Calculated properties

r2SCAN meta-GGA run on tetragonal Sc5PdAl4 (P4/mmm) (remark: doubtful) finished: electronic DOS in a window of about ±0.2 eV centered on the Fermi energy = 0.364 states/eV per atom
DFT (PBEsol) run on AgSbTe2 (Amm2) finished: electronic DOS in a window of about ±0.2 eV centered on the Fermi energy = 0.429 states/eV per atom, mean carrier speed at the Fermi energy = 6.572 10⁵ m/s, shear modulus (VRH average) = 19.88 GPa, polycrystalline Young's modulus (Hill) = 53.81 GPa, energy per atom referenced to the Cmmm structure = -6.74 meV per atom, Poisson's ratio (Voigt–Reuss–Hill average) = 0.353
r2SCAN+rVV10 run on tetragonal ordered ScBiTe0.5Se0.5 (P4mm), +1% biaxial strain parallel to (100) finished: electronic DOS in a window of about ±0.2 eV centered on the Fermi energy = 0.127 states/eV per atom, strain energy per atom = 1.437 meV per atom, mean in-plane stress (negative in compression) = 0.958 GPa
r2SCAN meta-GGA run on rhombohedral Mg4Au3Ga (R-3m) finished: electronic DOS in a window of about ±0.2 eV centered on the Fermi energy = 0.269 states/eV per atom
rMS-RPBEl run on tetragonal ordered Pd2AgZn0.5Hg0.5 (P4/mmm) finished: electronic DOS in a window of about ±0.2 eV centered on the Fermi energy = 0.278 states/eV per atom
DFT (PBEsol) run on rhombohedral V3Cr3Sb2 (R32) finished: electronic DOS in a window of about ±0.2 eV centered on the Fermi energy = 0.788 states/eV per atom
WC run on Sr2RuS4 (I4/mmm), at 1 GPa finished: electronic DOS in a window of about ±0.2 eV centered on the Fermi energy = 0.698 states/eV per atom
GAM run on tetragonal ordered AuMg0.5Zn0.5 (P4/mmm) finished: electronic DOS in a window of about ±0.2 eV centered on the Fermi energy = 0.264 states/eV per atom, mean carrier speed at the Fermi energy = 12.37 10⁵ m/s
HSE03 run on Ni2CuIn5 (Imm2) finished: electronic DOS in a window of about ±0.2 eV centered on the Fermi energy = 0.376 states/eV per atom
r2SCAN meta-GGA run on orthorhombic Ti2TaAl3 (Cmmm), uniaxial strain ∥ [100]: -3.6%, transverse dimensions constant finished: electronic DOS in a window of about ±0.2 eV centered on the Fermi energy = 0.599 states/eV per atom, strain energy per atom = 14.19 meV per atom, uniaxial stress (tension positive) = -7.407 GPa
BLYP run on Zr3IrCoNiAl3 (P-6), +3.6% biaxial strain in the (0001) plane, other dimensions held finished: electronic DOS in a window of about ±0.2 eV centered on the Fermi energy = 0.551 states/eV per atom
PBEsol+SOC run on tetragonal Cr2FeGaN (P4/mmm), -1.2% biaxial strain parallel to (001) finished: electronic DOS in a window of about ±0.2 eV centered on the Fermi energy = 0.797 states/eV per atom, largest local magnetic moment (spin contribution) = 1.209 μ_B, maximum on-site orbital magnetic moment (absolute value) = 0.061 μ_B
HSE06 hybrid DFT run on trigonal ZnBiP (P3m1) finished: electronic DOS in a window of about ±0.2 eV centered on the Fermi energy = 0.310 states/eV per atom, mean carrier speed at the Fermi energy = 9.074 10⁵ m/s
MS-PBEl run on orthorhombic Cr2ZrTi2CN4 (Imm2) finished: electronic DOS in a window of about ±0.2 eV centered on the Fermi energy = 0.260 states/eV per atom, DOS spin polarization near E_F = -30.26 %, largest local magnetic moment (spin contribution) = 2.533 μ_B
optB88-vdW run on Mn4GaIn (Cmmm) finished: electronic DOS in a window of about ±0.2 eV centered on the Fermi energy = 1.049 states/eV per atom
HSE06 hybrid DFT run on monoclinic Hf2Ti4NiSb (Pm), +0.8% biaxial strain parallel to (100) finished: electronic DOS in a window of about ±0.2 eV centered on the Fermi energy = 0.648 states/eV per atom, strain energy per atom = 1.627 meV per atom, mean in-plane stress (negative in compression) = 1.794 GPa
HSE06 hybrid DFT run on hexagonal Nb2AlN (P6_3/mmc), +2.4% biaxial strain parallel to (10-10) finished: electronic DOS in a window of about ±0.2 eV centered on the Fermi energy = 0.245 states/eV per atom, strain energy per atom = 17.77 meV per atom, mean in-plane stress (negative in compression) = 7.774 GPa
r2SCAN+D3(BJ) run on monoclinic Ag3Pd5 (C2/m), C2/m-type order, 54% pairs of dissimilar atoms (remark: doubtful: the average over energy may be far from the value at the Fermi level itself, and can even change the other way) finished: electronic DOS in a window of about ±0.2 eV centered on the Fermi energy = 0.783 states/eV per atom
r2SCAN+rVV10 run on NiGeS3 (P-31m), on the lattice of SnGeS3 (remark: doubtful) finished: electronic DOS in a window of about ±0.2 eV centered on the Fermi energy = 0.798 states/eV per atom
AM05 run on hexagonal Zr2SiC (P6_3/mmc), ε_biax = +1% in the (0001) plane, all other strains zero finished: electronic DOS in a window of about ±0.2 eV centered on the Fermi energy = 0.371 states/eV per atom
DFT (PBEsol) run on hexagonal Sc3CoIn3Ge2 (P-62m) finished: electronic DOS in a window of about ±0.2 eV centered on the Fermi energy = 0.389 states/eV per atom, shear modulus (VRH average) = 58.75 GPa, polycrystalline Young's modulus (Hill) = 146.3 GPa, C11 = 167.4 GPa, C12 = 62.40 GPa, C13 = 63.34 GPa
vdW-DF3-opt1 run on TiSn2S2Te2Se2 (C2/m) finished: electronic DOS in a window of about ±0.2 eV centered on the Fermi energy = 0.338 states/eV per atom
HSE06 hybrid DFT run on monoclinic Y4AuAsSe2 (P2/m) finished: electronic DOS in a window of about ±0.2 eV centered on the Fermi energy = 0.385 states/eV per atom
HISS run on hexagonal lutetium polonide (P6_3/mmc) finished: electronic DOS in a window of about ±0.2 eV centered on the Fermi energy = 0.510 states/eV per atom